Q: What does r2SCAN give for orthorhombic MgN2Si [Pna21]?
A: The elastic stiffness C11 is 332 GPa, the elastic stiffness C12 is 151 GPa, the elastic stiffness C13 is 76.4 GPa, the elastic stiffness C22 is 322 GPa, the elastic stiffness C23 is 118 GPa and the elastic stiffness C33 is 341 GPa.

Task: estimate the r2SCAN result for Be2N3P [Cmc21].
Answer: elastic stiffness C11 507 GPa, elastic stiffness C12 104 GPa, elastic stiffness C13 69.2 GPa, elastic stiffness C22 502 GPa, elastic stiffness C23 72.4 GPa and elastic stiffness C33 587 GPa

Q: What does r²SCAN and PBEsol+U give for FeS4Zr2 [Cm]?
A: The elastic stiffness C46 is -17.9 GPa.

Q: What does r2SCAN give for KH2PO4 [Fdd2]?
A: The elastic stiffness C44 is 13.3 GPa, the elastic stiffness C55 is 12.6 GPa and the elastic stiffness C66 is 45.2 GPa.

Q: What does r²SCAN+rVV10 and r²SCAN give for Cs2S5 [P212121]?
A: The elastic stiffness C44 is 4.0 GPa, the elastic stiffness C55 is 4.7 GPa and the elastic stiffness C66 is 7.2 GPa.

Task: estimate the r²SCAN+rVV10 and r²SCAN result for ordered Mg0.5Hg0.5Se [Cm].
Answer: elastic stiffness C44 19.3 GPa, elastic stiffness C55 15.5 GPa, elastic stiffness C66 10.9 GPa, elastic stiffness C15 2.3 GPa, elastic stiffness C25 5.4 GPa and elastic stiffness C35 -7.8 GPa

Task: estimate the r2SCAN result for GeN3P [P21].
Answer: elastic stiffness C46 -5.9 GPa

Task: estimate the r2SCAN result for Na3P3O6N3H3·H2O [C2].
Answer: elastic stiffness C46 -1.4 GPa

Q: What does r2SCAN give for alpha-N4Si3 [P31c]?
A: The elastic stiffness C11 is 436 GPa, the elastic stiffness C12 is 148 GPa, the elastic stiffness C13 is 130 GPa, the elastic stiffness C33 is 476 GPa, the elastic stiffness C44 is 136 GPa and the elastic stiffness C15 is -14.6 GPa.

Task: estimate the r²SCAN+rVV10 and r²SCAN result for ordered Cd0.5Zn0.5Se [Cm].
Answer: elastic stiffness C44 25.3 GPa, elastic stiffness C55 22.0 GPa, elastic stiffness C66 15.0 GPa, elastic stiffness C15 2.6 GPa, elastic stiffness C25 6.5 GPa and elastic stiffness C35 -9.6 GPa

Q: What does r²SCAN+U and HSE06 give for FeIn2O6Sc [R3]?
A: The elastic stiffness C15 is 5.2 GPa.

Q: What does r2SCAN give for SiO2 [I-42d]?
A: The elastic stiffness C11 is 89.5 GPa, the elastic stiffness C12 is -42.2 GPa, the elastic stiffness C13 is 16.3 GPa, the elastic stiffness C33 is 91.7 GPa, the elastic stiffness C44 is 23.5 GPa and the elastic stiffness C66 is 32.3 GPa.